DFT results

With PET-OMat-S (machine-learned potential), we obtain for Pd$_{2}$Ge (I4/mmm) a ΔH$_{f}$ of -0.45 eV per atom.

With PET-OMAD-S (machine-learned potential), we obtain for V3W2 (R-3m) (remark: without LO-TO splitting) a highest phonon wavenumber at q = 0 (without LO–TO splitting) of 273 1/cm.

With DFT (r2SCAN), we obtain for ZrV$_{3}$Ru$_{4}$ (Im-3m) an average volume per atom of 14.4 Å3/atom.

With DFT (LDA), we obtain for SrMgO$_{2}$ (P3$_{1}$21) a CBM effective mass of 0.38 m_e.

Experimentally, unstrained BaCu2S2 (α, Pnma) has a band gap of 2.3 eV. With DFT-PBEsol, we obtain for BaCu$_{2}$S$_{2}$ (I4$_{1}$/amd) ((001) plane strained biaxially by -3%) a theoretical lowest direct band-gap energy E$_{dir}$ of 1.285 eV.

With DFT (r2SCAN), we obtain for RaSrSTe (R3m) (+1% uniaxial strain along [0001]) a wavenumber of the lowest-lying optical phonon at the Brillouin zone centre (negative if imaginary) of 66.30 1/cm, a direction-averaged optical dielectric constant of 4.879, a long-wavelength index of refraction (isotropic average) of 2.209 and a birefringence n$_{∥}$ − n$_{⊥}$ relative to the optic axis of 0.007.

With DFT-PBEsol, we obtain for NaGaSe$_{2}$O$_{8}$ (C2/m) (remark: without LO-TO splitting) a highest phonon wavenumber at q = 0 (without LO–TO splitting) of 963 1/cm.

Calculations on Sc3In3Al2N8 (P2/m) (-2% uniaxial strain along [010]) with DFT (LDA) yield a theoretical electronic band gap of 1.78 eV.

Calculations on GeC$_{2}$N$_{4}$ (Pn-3m) (using the SiC$_{2}$N$_{4}$ cell parameters) with DFT-PBEsol yield a wavenumber of the lowest-lying optical phonon at the Brillouin zone centre (negative if imaginary) of -281.4 1/cm.

Calculations on RbPbSbBr$_{2}$Cl$_{4}$ (C2) with DFT (r2SCAN) yield an average volume per atom of 37.2 Å3/atom.

With DFT-PBEsol, we obtain for LiAgZnIn (F-43m) a ΔH$_{f}$ of -0.17 eV per atom.

Calculations on Zn$_{2}$Hg$_{2}$Se$_{3}$Te (P3m1) with r2SCAN+rVV10 (remark: doubtful: the gap is so narrow that the bands may be crossed or inverted) yield a theoretical lowest direct band-gap energy E$_{dir}$ of 0.115 eV.